Simulation summary

With PBEsol at r2SCAN's lattice, we obtain for the C-H pair (C_Si–H_i) in β-Si3N4 (charge -1, Cs symmetry, local vibrational mode: the highest of 4 found about its light atoms, mainly a stretch of C-H) (remark: the defect has a further local mode, which wasn't calculated) a vibrational frequency in the harmonic approximation of 2905 cm^-1.
With r2SCAN + T-matrix and Boltzmann transport, we obtain for an O interstitial defect in zinc-blende Ge0.5Si0.5 in #216 (ordered model, neutral, 1e20 defects/cm³) (remark: this method missed its lab check; the real, disordered material conducts heat much less well; rough, as an atom is too loosely held to be harmonic) a κL (300 K, boundary MFP 20 nm) of 8.45 W/(m K), a κL (300 K, boundary MFP 100 nm) of 18.8 W/(m K) and a κL (300 K, boundary MFP 1000 nm) of 36.8 W/(m K).
With hybrid DFT (HSE06), we obtain for interstitial H in amorphous In-Ga-Zn oxide (In:Ga:Zn = 3:1:2) (remark: a learned potential made the glass; not checked against measurements) a site-to-site standard deviation of the minimum single-hop proton migration barrier to another O, q = +1 of 0.22 eV.
With HSE06 on r2SCAN geometries, we obtain for an O atom (neighbours Ga at 1.80 Å (which has 5 O), Ga at 1.86 Å (4 O), In at 2.07 Å (4 O); 3.74 Å from the defect) at an O vacancy holding one H (charge 0; as H on metal; the missing O was bonded to 3 In; nearest metals In at 1.9 Å, In at 2.1 Å, Ga at 3.2 Å, In at 3.3 Å and In at 3.5 Å) in a-InGaO (In:Ga = 1:1) (remark: a learned potential made the glass; it may ionize in a larger cell; this form is never the stable one in HSE06) a s-like net spin within the atom's PAW radius of 0.007 electrons and an on-site p spin magnetisation within the PAW radius of 0.053 electrons.
Calculations on a free-standing (100) film of 6 cation layers cut from θ (C2/m) Al2O3 (indexed on a 11.8 × 2.9 × 5.6 Å cell, 2×1 cell, with 2 × (O replaced by NH) on each face per 33 Å² cell) with r2SCAN+rVV10 (remark: not checked against measurements) yield a γ_surf (mean of both faces, relative to the crystal and free NH3 and H2O at 0 K) of 2.1 J m-2, an energy relative to the bulk α (corundum, R-3c) phase and free NH3 and H2O at 0 K of 431.0 meV per cation, an energy of the crystal that it was cut from relative to the bulk α (corundum, R-3c) phase of 76.9 meV per cation and a total-energy change per substitution of NH for O on the bare film, with uptake of NH3 and release of H2O (negative when energetically favoured) of 1.109 eV.
Calculations on an isolated Y⁰–In⁰ atom pair (lowest electronic state found, relative to the separate atoms) with scalar-relativistic CCSD(T) (remark: not checked against measurements) yield a pair potential V(r) at r = 0.4 Å of 5361.9 eV, a pair potential V(r) at r = 0.45 Å of 3795.7 eV, a pair potential V(r) at r = 0.5 Å of 2780.4 eV, a pair potential V(r) at r = 0.6 Å of 1602.7 eV, a pair potential V(r) at r = 0.7 Å of 962.6 eV and a pair potential V(r) at r = 0.8 Å of 576.5 eV.
Calculations on SiH4 adsorbed on hydroxylated monoclinic HfO2(-111), with 2.3 terminal OH, 2.3 bridging OH and 2.3 H2O per nm² (coverage 0.76 per nm², intact) with HSE06-D3//r2SCAN+rVV10 (remark: not checked against measurements) yield an adsorption energy (negative if bound) of -0.45 eV.
Calculations on the gas-phase dissociative ionization e⁻ + PtO2 → PtO + O⁺ + 2 e⁻ with CCSD(T)//ωB97X-D3(BJ) (remark: not checked against measurements; some of this molecule's thresholds have a large triples correction) yield a minimum energy thermochemically required for the reaction at 0 K of 18.70 eV.
With hybrid DFT (HSE06), we obtain for the N-vacancy pair (N_O–Vac_In) in bixbyite In2O3 in #206 (in its lowest form at each charge) (remark: not checked against measurements) a ΔE_form at ε_vol = -1.5% (hydrostatic), q = +4, EF at VBM of 199 meV, a ΔE_form at ε_vol = +1.5% (hydrostatic), q = +4, EF at VBM of -222 meV, a formation energy shift for q = +4 at EF = EV under -2% in-plane biaxial strain on (001), energetically preferred orientation of 221 meV, a formation energy shift for q = +4 at EF = EV under +2% in-plane biaxial strain on (001), energetically preferred orientation of -318 meV, a formation energy at -1% strain under [110] uniaxial stress relative to the unstrained crystal, charge state +4, energetically most favourable orientation, Fermi level at the valence band maximum of 6 meV and a formation energy at +1% strain under [110] uniaxial stress relative to the unstrained crystal, charge state +4, energetically most favourable orientation, Fermi level at the valence band maximum of -105 meV.
With collision-limit rate theory on PW6B95-D3(BJ)//ωB97X-D3(BJ), we obtain for the gas-phase abstraction pathway from SiH4 + Br to SiH3 + HBr (remark: no saddle was found, and the real rate may be far lower) a decadic logarithm of an upper limit on the reaction rate constant in cm³ per molecule per second at 100 °C in the high-pressure limit of -10.2, a decadic logarithm of an upper limit on the reaction rate constant in cm³ per molecule per second at 200 °C in the high-pressure limit of -9.7, a decadic logarithm of an upper limit on the reaction rate constant in cm³ per molecule per second at 300 °C in the high-pressure limit of -9.5 and a decadic logarithm of an upper limit on the reaction rate constant in cm³ per molecule per second at 400 °C in the high-pressure limit of -9.3.
Calculations on B on P's site in zinc-blende GaP in F-43m (with the pure elements as reservoirs) with r2SCAN with HSE06 band edges (remark: not checked against measurements) yield an E_form (EF at midgap) of 2.43 eV and an equilibrium charge state for a mid-gap Fermi level of -2 e.
Calculations on one Ne atom in densified form of amorphous SiO2 (at one cell's bottleneck, in a ring of 8 Si and 8 O atoms, centred 1.85 Å from the nearest atom of the undisturbed glass, closest contact Ne to O 2.28 Å) with r2SCAN on r2SCAN+rVV10 geometries (remark: not checked against measurements; the glass is a bond-switching model) yield a percolation barrier for permeation through the glass, measured from the free gas of 0.95 eV and a migration barrier from the lowest-energy site to the highest saddle point on the most favorable path through the glass of 1.01 eV.
Calculations on monoclinic β-Ga2O3 (C2/m) with 2.78% of the O atoms replaced by S (1.6×10²¹ cm⁻³) (periodic array of neutral dopants, site beside 3 Ga (1 of them tetrahedral), at the undoped r2SCAN lattice, no spin-orbit coupling) with HSE06 on r2SCAN geometries (remark: not checked against measurements) yield a folding-corrected conduction band slope dE/dk relative to the undoped band's, at the energy one electron per dopant would fill up to of 1.01, an unfolded conduction band (CB) weight at the Fermi level for an electron density equal to the dopant density of 96 %, a projection of the conduction band onto S atoms at the Fermi energy for one electron per dopant atom of 1.8 % and a conduction-band character from the original atom on the dopant site before substitution, at the one-electron-per-dopant Fermi level of 1.5 %.
Calculations on a Zn atom (with a share of the trapped electrons; neighbours O at 2.01, 2.02 and 2.04 Å; nearest metal In at 2.65 Å; 1.52 Å from the defect) at an O vacancy (charge 0; the missing O was bonded to 2 In, 1 Ga and 1 Zn; nearest metals Zn at 1.5 Å, In at 1.9 Å, Ga at 2.1 Å, In at 3.0 Å and Ga at 3.6 Å) in a-InGaZnO4 model prepared by cooling at 3 K/ps with LAK ΔSCF on r2SCAN geometries (remark: not checked against measurements; a learned potential made the glass; includes a lasting rearrangement of the glass) yield a core-electron binding energy shift ΔCEBE of Zn 2p from the Zn mean in the defect-free film of -0.07 eV.
Calculations on the dissociation of adsorbed Mo(acac)3 into adsorbed Mo(CH3C(O)CC(CH3)O)(acac)2 and adsorbed H on Mo(110) (acac: acetylacetonate) with harmonic transition-state theory on optB88-vdW//rev-vdW-DF2 (remark: the same calculation in rev-vdW-DF2 missed its lab check on barriers) yield a log10(kf/s⁻¹) at 200 °C of 7.8, a log10(kf/s⁻¹) at 300 °C of 8.8, a log10(kf/s⁻¹) at 400 °C of 9.6, a log10 of the reverse reaction rate per site in s⁻¹ at unit coverages and 300 °C of 5.4 and a base-10 logarithm of the reactive sticking coefficient at 300 °C of 0.0.
With r2SCAN+rVV10, we obtain for the reaction Mn* + Cl* + Hacac(g) → Mn(acac)* + HCl(g) at a top Mn atom (originally bonded to 5 Cl) on MnCl2(10-14) (1.58 nm² cell) (remark: not checked against measurements) a ΔE_uptake of the ligand of 0.18 eV.
With r2SCAN+rVV10, we obtain for the surface formed by adsorbing HCl on bare MgO(100) at an areal density of 8.5 nm⁻² (1.41 nm² cell) (remark: a rebuilt layer, which a real surface needn't reach) a number of cleaved back bonds in the supercell of 20.
Calculations on the reaction Hf(NMe2)4 → Hf(NMe2)3* + NMe2* (Hf(NMe2)4 = tetrakis(dimethylamido)hafnium) at a full inhibitor layer of methanethiol (bound by MeSH → CH3S* + ½ H2; 6.3 per nm²) on clean ruthenium (0001) surface (1.57 nm² cell) with r2SCAN+rVV10 (remark: not checked against measurements; the inhibitors move aside, over an unknown barrier) yield an energy of the adsorbed products relative to the separated reactants of 1.00 eV.
Calculations on an α-PbO2-type TiO2 supercell (8 formula units) containing 2 Al on the Ti sublattice and 1 oxygen vacancy (one quasi-random cell, stress-free) with DFT (PBEsol) (remark: the same calculation in r2SCAN+rVV10 missed its lab check; these methods wrongly put other TiO2 phases below rutile; the α-PbO2-type cell's phonons weren't tested) yield an E_rel (rutile reference) of 14.8 meV per formula unit.
Calculations on the gas-phase dissociation SiI(OMe)2 → Si(OMe)2 + I with ωB97M-V//ωB97X-D3(BJ) (remark: not checked against measurements) yield a BDE at 0 K of 1.10 eV.
Calculations on Mg-doped polar orthorhombic Hf0.5Zr0.5O2 (Pca2₁) with Mg on 6.25% of cation sites and charge-compensating vacancies on 3.12% of O sites (stress-free, one quasi-random Hf15Zr15Mg2O62 cell) with DFT (PBEsol) (remark: not checked against measurements) yield a theoretical VBM–CBM gap (counting any defect levels) of 3.8 eV.
Calculations on the SiF3-OSi(NH2)3 + OH⁻ reaction in water (Si–O cleavage, silicon oxynitride cluster model) (3 further explicit waters, etchant at 1 mol/L, an alternative to the lowest path found, associative path) with ωB97M-V/SMD//B3LYP-D4 (remark: this method missed its lab check) yield a ΔG‡ at 25 °C (maximum rise in G from the reactants or any prior minimum) of 54.2 kJ/mol.
Calculations on monoclinic ZrO2, space group P21/c, with Ga on 12.5% and Nb on 12.5% of cation sites (stress-free, one quasi-random Zr24Ga4Nb4O64 cell) with hybrid DFT (HSE06) (remark: not checked against measurements) yield a theoretical VBM–CBM gap (counting any defect levels) of 4.6 eV.
Calculations on tetragonal SrZn11 in #141 (r2SCAN structure) with PBEsol + Boltzmann transport with a constant mean free path (remark: the same calculation in r2SCAN missed its lab check; the mean Hall coefficient's sign depends on the scattering that is assumed) yield an ordinary low-field Hall coefficient RH for B ∥ a at 295 K (negative for electrons) of 3.20 ×10⁻¹⁰ m³/C, a low-field ordinary Hall coeff. (295 K, B ∥ c, n-type negative) of -1.10 ×10⁻¹⁰ m³/C and an ordinary RH at 295 K (low-field limit, directional average, negative if electron-like) of 1.77 ×10⁻¹⁰ m³/C.